First-principles data

We ran TASK on r2SCAN geometries on 3C-SiC (space group F-43m) doped with 1.8×10²¹ cm⁻³ Bi occupying 3.7% of the C sites (periodic charge-neutral doping, pristine r2SCAN lattice constants, SOC not included) (remark: not checked against measurements; the valence band edge is ill-defined) and found that its calculated average in-gap impurity band energy relative to the VBM is 0.65 eV, its calculated E_bottom(in-gap impurity band) − E_V is 0.21 eV, its calculated upper edge of the dopant-induced band in the gap with respect to the valence-band maximum is 1.06 eV, its electron occupancy of the impurity band in the bandgap is 100 %, its Bi character of the in-gap impurity band is 31 % and its total projected weight of the in-gap impurity states on Bi's neighbors is 15 %. We ran HSE06 on r2SCAN geometries on Ia-3 In2O3 containing 1.9×10²¹ Sb atoms/cm³ in place of 6.25% of the In atoms (neutral impurity under periodic boundary conditions, site surrounded by 6 O, cell held at the undoped r2SCAN lattice, without spin-orbit coupling) (remark: not checked against measurements) and found that its calculated average in-gap impurity band energy relative to the VBM is 2.43 eV, its calculated E_bottom(in-gap impurity band) − E_V is 1.63 eV, its calculated upper edge of the dopant-induced band in the gap with respect to the valence-band maximum is 2.62 eV, its electron occupancy of the impurity band in the bandgap is 100 %, its Sb character of the in-gap impurity band is 31 % and its total projected weight of the in-gap impurity states on Sb's neighbors is 47 %. We ran r²SCAN on 3C-SiC (F-43m) with Ge on 3.7% of the C sites (1.8×10²¹ cm⁻³) (periodic array of neutral dopants, at the undoped r2SCAN lattice, no spin-orbit coupling) (remark: not checked against measurements; the valence band edge is ill-defined) and found that its calculated average in-gap impurity band energy relative to the VBM is 0.46 eV, its calculated E_bottom(in-gap impurity band) − E_V is 0.07 eV, its calculated upper edge of the dopant-induced band in the gap with respect to the valence-band maximum is 0.80 eV, its electron occupancy of the impurity band in the bandgap is 100 %, its Ge character of the in-gap impurity band is 27 % and its total projected weight of the in-gap impurity states on Ge's neighbors is 19 %. When InGaZnO4 (R3m) with Sb on 6.25% of the In sites (7.7×10²⁰ cm⁻³) (crystal with Ga and Zn in separate layers, periodic array of neutral dopants, at the undoped r2SCAN lattice, no spin-orbit coupling) is calculated with r²SCAN (remark: not checked against measurements), the calculated average in-gap impurity band energy relative to the VBM is 1.49 eV, the calculated E_bottom(in-gap impurity band) − E_V is 1.18 eV, the calculated upper edge of the dopant-induced band in the gap with respect to the valence-band maximum is 1.55 eV, the electron occupancy of the impurity band in the bandgap is 100 %, the Sb character of the in-gap impurity band is 29 % and the total projected weight of the in-gap impurity states on Sb's neighbors is 50 %. We ran r²SCAN on Sb-doped ZnO (P63mc, 1.39% of Zn sites substituted, 5.9×10²⁰ cm⁻³) (without spin-orbit coupling, r2SCAN cell size and shape kept as before doping, periodically spaced neutral dopants, local point group 3m) (remark: not checked against measurements; another form is close in energy, and other methods may prefer it) and found that its calculated average in-gap impurity band energy relative to the VBM is 0.57 eV, its calculated E_bottom(in-gap impurity band) − E_V is 0.38 eV, its calculated upper edge of the dopant-induced band in the gap with respect to the valence-band maximum is 0.60 eV, its electron occupancy of the impurity band in the bandgap is 100 %, its Sb character of the in-gap impurity band is 24 % and its total projected weight of the in-gap impurity states on Sb's neighbors is 51 %. We ran HSE06 on r2SCAN geometries on the β polymorph of Ga2O3 (C2/m) with 9.5×10²⁰ antimony atoms per cm³ in place of 2.5% of its gallium atoms (neutral dopant in a periodic supercell, site coordinated by 6 O, undoped r2SCAN lattice parameters, C_s site symmetry, without SOC) (remark: not checked against measurements) and found that its calculated average in-gap impurity band energy relative to the VBM is 2.67 eV, its calculated E_bottom(in-gap impurity band) − E_V is 2.53 eV, its calculated upper edge of the dopant-induced band in the gap with respect to the valence-band maximum is 2.69 eV, its electron occupancy of the impurity band in the bandgap is 100 %, its Sb character of the in-gap impurity band is 36 % and its total projected weight of the in-gap impurity states on Sb's neighbors is 52 %. We ran r²SCAN on 3C-SiC (F-43m) with Ge on 3.12% of the C sites (1.5×10²¹ cm⁻³) (periodic array of neutral dopants, at the undoped r2SCAN lattice, no spin-orbit coupling) (remark: not checked against measurements; the valence band edge is ill-defined) and found that its calculated average in-gap impurity band energy relative to the VBM is 0.31 eV, its calculated E_bottom(in-gap impurity band) − E_V is 0.14 eV, its calculated upper edge of the dopant-induced band in the gap with respect to the valence-band maximum is 0.50 eV, its electron occupancy of the impurity band in the bandgap is 100 %, its Ge character of the in-gap impurity band is 24 % and its total projected weight of the in-gap impurity states on Ge's neighbors is 17 %. We ran LAK on r2SCAN geometries on ZnO (hexagonal, P63mc) with 6.25% Sn occupancy on the Zn site (2.6×10²¹ cm⁻³) (periodic charge-neutral doping, pristine r2SCAN lattice constants, SOC not included) (remark: not checked against measurements) and found that its calculated average in-gap impurity band energy relative to the VBM is 1.24 eV, its calculated E_bottom(in-gap impurity band) − E_V is 0.41 eV, its calculated upper edge of the dopant-induced band in the gap with respect to the valence-band maximum is 1.50 eV, its electron occupancy of the impurity band in the bandgap is 100 %, its Sn character of the in-gap impurity band is 26 % and its total projected weight of the in-gap impurity states on Sn's neighbors is 50 %. We ran LAK on r2SCAN geometries on SiGe (F-43m) with N replacing 1.56% of the Si atoms (3.7×10²⁰ cm⁻³) (ordered alloy, neutral dopants in a periodic supercell, undoped r2SCAN lattice parameters, without SOC) (remark: not checked against measurements) and found that its calculated average in-gap impurity band energy relative to the VBM is 0.62 eV, its calculated E_bottom(in-gap impurity band) − E_V is 0.15 eV, its calculated upper edge of the dopant-induced band in the gap with respect to the valence-band maximum is 0.77 eV, its electron occupancy of the impurity band in the bandgap is 50 %, its N character of the in-gap impurity band is 13 % and its total projected weight of the in-gap impurity states on N's neighbors is 38 %. When GaAs (F-43m) with O replacing 3.12% of the As atoms (6.9×10²⁰ cm⁻³) (periodic charge-neutral doping, pristine r2SCAN lattice constants, SOC not included) is calculated with TASK on r2SCAN geometries (remark: not checked against measurements; its carriers are neither clearly free nor bound), the calculated average in-gap impurity band energy relative to the VBM is 1.25 eV, the calculated E_bottom(in-gap impurity band) − E_V is 0.55 eV, the calculated upper edge of the dopant-induced band in the gap with respect to the valence-band maximum is 1.41 eV, the electron occupancy of the impurity band in the bandgap is 50 %, the O character of the in-gap impurity band is 8 % and the total projected weight of the in-gap impurity states on O's neighbors is 35 %. We ran TASK on r2SCAN geometries on 3C-SiC (F-43m) with Ge on 1.56% of the C sites (7.6×10²⁰ cm⁻³) (periodic array of neutral dopants, at the undoped r2SCAN lattice, no spin-orbit coupling) (remark: not checked against measurements; the valence band edge is ill-defined) and found that its calculated average in-gap impurity band energy relative to the VBM is 0.37 eV, its calculated E_bottom(in-gap impurity band) − E_V is 0.19 eV, its calculated upper edge of the dopant-induced band in the gap with respect to the valence-band maximum is 0.52 eV, its electron occupancy of the impurity band in the bandgap is 100 %, its Ge character of the in-gap impurity band is 24 % and its total projected weight of the in-gap impurity states on Ge's neighbors is 16 %. When c-Ge (Fd-3m) at a substitutional N doping level of 6.8×10²⁰ cm⁻³ (atomic fraction 1.56%) (periodic neutral impurities, r2SCAN lattice of the undoped host, spin-orbit coupling neglected, conduction band minimum taken at the L point) is calculated with HSE06 on r2SCAN geometries (remark: not checked against measurements), the calculated average in-gap impurity band energy relative to the VBM is 0.33 eV, the calculated E_bottom(in-gap impurity band) − E_V is 0.00 eV, the calculated upper edge of the dopant-induced band in the gap with respect to the valence-band maximum is 0.58 eV, the electron occupancy of the impurity band in the bandgap is 50 %, the N character of the in-gap impurity band is 9 % and the total projected weight of the in-gap impurity states on N's neighbors is 26 %. When 4H-SiC (space group P6₃mc) in which Te replaces 2.08% of the Si atoms (1.0×10²¹ cm⁻³) (uncharged dopants in a regular array, each on a hexagonal site next to 4 carbon atoms, r2SCAN lattice as before doping, 3m symmetry at the dopant, SOC ignored) is calculated with r²SCAN (remark: not checked against measurements; another form is close in energy, and other methods may prefer it), the calculated average in-gap impurity band energy relative to the VBM is 1.85 eV, the calculated E_bottom(in-gap impurity band) − E_V is 1.56 eV, the calculated upper edge of the dopant-induced band in the gap with respect to the valence-band maximum is 1.93 eV, the electron occupancy of the impurity band in the bandgap is 100 %, the Te character of the in-gap impurity band is 32 % and the total projected weight of the in-gap impurity states on Te's neighbors is 33 %. When β-Ga2O3 (space group C2/m) doped with 1.6×10²¹ cm⁻³ La (4.17% substitution on the Ga sublattice) (neutral dopant in a periodic supercell, site coordinated by 6 O, undoped r2SCAN lattice parameters, C_s site symmetry, without SOC) is calculated with r²SCAN (remark: not checked against measurements), the calculated average in-gap impurity band energy relative to the VBM is 0.12 eV, the calculated E_bottom(in-gap impurity band) − E_V is 0.06 eV, the calculated upper edge of the dopant-induced band in the gap with respect to the valence-band maximum is 0.17 eV, the electron occupancy of the impurity band in the bandgap is 100 %, the La character of the in-gap impurity band is 7 % and the total projected weight of the in-gap impurity states on La's neighbors is 53 %.